Simulation summary

MnB<sub>4</sub> (P2<sub>1</sub>/c) | revTPSS | net magnetic moment μ 0.00 μB per atom
ordered Sc<sub>2</sub>Se<sub>0.5</sub>S<sub>2.5</sub> (C2/m) | Boltzmann equation in r2SCAN+rVV10 | wave-like tunneling fraction of the lattice thermal conductivity at 300 K from r2SCAN with van der Waals corrections 3.45 % | κ<sub>ph</sub> anisotropy ratio (max/min, 300 K, r2SCAN-BTE) 3.06 | lattice thermal conductivity along the least conductive direction at 300 K (BTE, r2SCAN) 2.92 W/m-K | mode-averaged phonon linewidth normalized by frequency at 300 K in r2SCAN with van der Waals corrections 1.3 % | orientation-averaged phonon thermal conductivity at 300 K from r²SCAN Boltzmann transport calculations 5.61 W/m-K
Fe<sub>5</sub>Ni<sub>3</sub> (Cmmm) | r2SCAN meta-GGA | width of the energy window where the principal components of Re ε differ in sign 0.00 eV | C*<sub>ab</sub> 1 | L* 80 | a* value 0.00 | b* (yellowness/blueness) 1 | lowest principal plasma energy 6.21 eV
LiBaYTe<sub>3</sub> (Cmcm) | r2SCAN meta-GGA | average volume per atom 32.6 Å3/atom
t-ZrO<sub>2</sub> | r2SCAN meta-GGA | lattice thermal conductivity along the a axis at 300 K from the Boltzmann transport equation with r2SCAN 6.02 W/m-K | lattice contribution to the thermal conductivity along b at 300 K (Boltzmann transport, r2SCAN meta-GGA) 6.02 W/m-K | r2SCAN BTE lattice thermal conductivity along c at 300 K 4.38 W/m-K | phonon mean-free-path at a normalised accumulated thermal conductivity of 0.5 at 300 K (Peierls–Boltzmann equation, r²SCAN) 3.0 nm | average lattice thermal conductivity κ<sub>L</sub> at 300 K without isotope scattering (Boltzmann transport equation, r2SCAN) 5.50 W/m-K | four-phonon scattering fraction for heat-carrying modes at 300 K from the Boltzmann transport equation with r2SCAN 13.0 %; vs experimental value: thermal conductivity = 2.5 W/(m K) (tetragonal, ceramic, 293 K, Y2O3-stabilised (Y-TZP)), thermal conductivity = 3 W/(m K) (tetragonal, ceramic, yttria-stabilised (Y-TZP))
CaFe<sub>2</sub>O<sub>4</sub> (Cmcm) | r2SCAN meta-GGA | maximum on-site magnetic moment 3.74 μ_B | magnetization 0.00 T | energy advantage of parallel spin alignment over the best alternative arrangement -171 meV per magnetic atom; vs experimental value: CaFe2O4 (Pnma): ordered moment = 4 μB (for Fe, 4.2 K)
O3-NaScO<sub>2</sub> (R-3m) | r2SCAN meta-GGA | lattice thermal conductivity along the a axis at 300 K from the Boltzmann transport equation with r2SCAN 15.43 W/m-K | lattice contribution to the thermal conductivity along b at 300 K (Boltzmann transport, r2SCAN meta-GGA) 15.43 W/m-K | r2SCAN BTE lattice thermal conductivity along c at 300 K 6.93 W/m-K | phonon mean-free-path at a normalised accumulated thermal conductivity of 0.5 at 300 K (Peierls–Boltzmann equation, r²SCAN) 15.7 nm | average lattice thermal conductivity κ<sub>L</sub> at 300 K without isotope scattering (Boltzmann transport equation, r2SCAN) 12.60 W/m-K | four-phonon scattering fraction for heat-carrying modes at 300 K from the Boltzmann transport equation with r2SCAN 8.6 %
liberite (Li<sub>2</sub>BeSiO<sub>4</sub>) | r2SCAN meta-GGA | lattice thermal conductivity along the a axis at 300 K from the Boltzmann transport equation with r2SCAN 27.87 W/m-K | lattice contribution to the thermal conductivity along b at 300 K (Boltzmann transport, r2SCAN meta-GGA) 25.61 W/m-K | r2SCAN BTE lattice thermal conductivity along c at 300 K 28.16 W/m-K | phonon mean-free-path at a normalised accumulated thermal conductivity of 0.5 at 300 K (Peierls–Boltzmann equation, r²SCAN) 81.1 nm | average lattice thermal conductivity κ<sub>L</sub> at 300 K without isotope scattering (Boltzmann transport equation, r2SCAN) 27.67 W/m-K | four-phonon scattering fraction for heat-carrying modes at 300 K from the Boltzmann transport equation with r2SCAN 4.0 %